rSCAN predicts that orthorhombic Pt₂GeSi in Pmn2₁, orthorhombic (remark: doubtful: it includes the strain energy of another functional's geometry) has a formation energy from the elements of -0.54 eV/atom. DFT-PBE predicts that zero-dimensional perovskite Cs₄PbBr₆ has a formation energy from the elements of -1.68 eV/atom.